Computed values

According to DFT-r2SCAN, orthorhombic Al2GaP2As(010) (space group Imm2) (slab thickness = 9.8 Å) has an average nearest-neighbor distance ⟨dNN⟩ of 2.361 Å, a film thickness t from the outermost nuclear positions of 8.406 Å and a minimum distance between any two atoms of 2.319 Å.